First-principles data

Task: estimate the hybrid DFT (HSE06) result for La2Rh3CuAl4 in P-4m2, no. 115.
Answer: density of states N(E) averaged over approximately EF ± 0.4 eV 0.589 states/eV per atom

Q: What does BEEF-vdW give for Hg_{Au} (14-fold site) in Mg2Au3Ag3 in Immm, no. 71 (substitution level 1/12)?
A: The density of states N(E) averaged over approximately EF ± 0.4 eV is 0.285 states/eV per atom.